DFT results

Calculations on orthorhombic LuMnCo in Imma with DFT (r2SCAN) yield a volume of 16.1 Å³/atom.
Calculations on hexagonal B8Se12S3I6 in P6_3/m with r2SCAN+rVV10 yield an energy of formation of -0.16 eV/atom.